{"formula": "Ge2 Rh2 Ti1", "sg": "I4/mmm", "case": "+1% biaxial strain in the (001) plane", "xc": "r2SCAN", "remark": "without LO-TO splitting", "top optical phonon [cm⁻¹]": 339}
{"formula": "As1 Pd1 Sr1", "sg": "P6₃/mmc", "case": "on the lattice of SrPdP", "xc": "r2SCAN", "remark": "without LO-TO splitting", "top optical phonon [cm⁻¹]": 277}
{"formula": "C4 Ge1 Si3 Ta2", "sg": "I4̄m2", "case": "-4.5% biaxial strain in the (110) plane, other dimensions held", "xc": "PET-OMat-S (machine-learned potential)", "remark": "without LO-TO splitting", "top optical phonon [cm⁻¹]": 859}
{"formula": "Ag2 Hg1 Sn1 Te4", "sg": "I4̄2m", "xc": "r2SCAN", "remark": "without LO-TO splitting", "top optical phonon [cm⁻¹]": 181}